DFT results

We ran HSE06 on Ag12SiGeS2O16 (No. 119) and found that its calculated band gap is 0.85 eV. We ran HISS+SOC on strontium yttrium tantalate (010) (No. 14) (5.9 Å film) (remark: doubtful: it includes the strain energy of another functional's geometry) and found that its surface energy is 1.19 J/m². When As substituting for Se in a sheet of VSe2 (1 in 24) is calculated with LDA (remark: doubtful: the moment doesn't fit the electron count, so bands are partly filled on this k-mesh), the net spin moment of the cell is 6.662 μB and the largest spin moment on one atom is 0.610 μB. We ran PET-OMAD-S (machine-learned potential) on CdMgZnS3 (Pm) and found that its transverse speed of sound in a polycrystal is 2.320 km/s and its elastic Debye temperature is 276.8 K. When the (010) surface of Fe9Ge (C2/m) (7.9 Å film) is calculated with HSE06, the work function is 4.57 eV. We ran HSE06 on a (101) film of ZrRh5Al4 (about 9 Å thick (on the ordered crystal's own axes)) and found that its calculated band gap is 0.00 eV. When neutral antisite ruthenium on the aluminum sublattice (next to 8 Al, 4 Co, 1 Cu and 1 Ru) in RuCo3CuAl3 (No. 99) (32-atom cell, from the pure elements) is calculated with r²SCAN, the formation energy is 0.43 eV. We ran r²SCAN on TmPtSb (F-43m) and found that its density of states within about 0.4 eV of the Fermi level is 1.644 states/eV per atom, its spin polarisation near the Fermi level is -84.78 % and its largest spin moment on one atom is 1.713 μB. When the neutral selenium vacancy (site 3 of 8) in TiSn2PtSe8 (No. 1) (24-atom cell, from the pure elements) is calculated with rVV10, the formation energy is 0.96 eV. We ran r²SCAN+D3(BJ) on neutral antisite tellurium on the titanium sublattice in Ti3VTe8 (No. 166) (24-atom cell) and found that its mean outward shift of the defect site's first shell of neighbours is 0.152 Å and its largest shift of a host atom is 0.154 Å. When a tellurium-for-iodine substitution in ordered ZrI0.5Br2.5 (No. 38) (1 in 4) is calculated with r²SCAN+D3(BJ)-ATM, the calculated gap between filled and empty levels is 0.000 eV. We ran TM on IrNiSi (001) (No. 129) (11.9 Å film) (remark: doubtful: the cell isn't fully relaxed) and found that its density of states within about 0.2 eV of the Fermi level is 0.874 states/eV per atom.